Computed values

[HSE06 (partly with r²SCAN force constants) + T-matrix and Boltzmann transport] zinc-blende AlAs (F-43m), interstitial O, charge -2, no free-carrier scattering, 1e20 defects/cm³ (remark: the same calculation in r2SCAN missed its lab check on dopants that give free carriers; the defect's scattering is probably a little low): mean phonon-defect scattering rate (0.5 THz) = 0.041 ns⁻¹, mean phonon-defect scattering rate (1 THz) = 0.73 ns⁻¹, mean phonon-defect scattering rate (1.5 THz) = 4.1 ns⁻¹, mean phonon-defect scattering rate (2 THz) = 16 ns⁻¹, mean phonon-defect scattering rate (3 THz) = 100 ns⁻¹, mean phonon-defect scattering rate (4 THz) = 130 ns⁻¹
[rev-vdW-DF2] CO_ad → Cad + O_ad on Al/Rh-terminated RhAl(110): C-O distance in the transition state (breaking bond) = 1.78 Å, magnitude of the transition state's imaginary frequency (rigid slab) = 474 cm-1, net Bader charge on the adsorbate in the transition state = -1.51 e, zero-point correction to the forward barrier = -0.08 eV
[r²SCAN+rVV10] clean tungsten (110) surface, H2O adsorbed on a full inhibitor layer of 3-hexyne (bound by hexyne → C6H9* + ½ H2; 3.4 per nm²), 1.48 nm² cell: shortest distance from the molecule's O to the surface's W = 2.17 Å, elongation of the molecule's most stretched O-H bond on adsorption = 4 %, net Bader charge of the adsorbed molecule = -0.01 e
[DFT (r2SCAN)] c-Si, Pt_Si-Ga_Si complex, net spin 0 μB at charge +1 and 1 μB at charge 0 (remark: this method missed its lab check): transition level above valence band (+1/0) = 0.29 eV, transition level below conduction band (+1/0) = 0.49 eV
[DFT (r2SCAN)] Cl at the Cu Σ3 (111)[1-10] symmetric tilt GB (fcc), one solute atom per 0.66 nm² (remark: only its sign was checked against measurements): Rice-Wang change in the work of separation per solute atom (negative if embrittling) (solute left where the cleavage finds it) = -3.14 eV, change in the work of separation per area (solute left where the cleavage finds it) = -0.76 J/m²
[transition-state theory on rev-vdW-DF2//r²SCAN+rVV10] amorphous Ta2O5 with 4.7 OH per nm², reaction C6H6N* + H2O → aniline + OH* at a full inhibitor layer of aniline (bound by aniline + OH* → C6H6N* + H2O; 3.9 per nm²), 1.27 nm² cell, gas at 10 Pa (remark: r2SCAN+rVV10 missed its lab check on layers' densities and losses; one patch of a glass that a learned potential made; the loss may only thin the layer; the slab has a lower form): log10 of the net rate per site in s⁻¹, ignoring competing reactions (150 °C) = 3.4, log10 of the net rate per site in s⁻¹, ignoring competing reactions (250 °C) = 2.9, log10 of the net rate per site in s⁻¹, ignoring competing reactions (350 °C) = 2.6, log10 of the net rate per site in s⁻¹, ignoring competing reactions (450 °C) = 2.3
[DFT (r2SCAN)] ZnInGaO4 (R3m), Ta on Zn's site: distance from the Ta atom to its nearest neighbour, O (charge +3) = 1.87 Å, displacement of the Ta atom from the lattice site (charge +3) = 0.04 Å
[harmonic transition-state theory on RPBE//rev-vdW-DF2] the reaction MoO(acac)2(OH)* → MoO2(acac)2* + H* on Mo(321), acac: acetylacetonate (remark: a lower minimum than the products' lies just after the saddle): log10 of the backward rate constant in s⁻¹ (300 °C, per site at unit coverages) = 7.3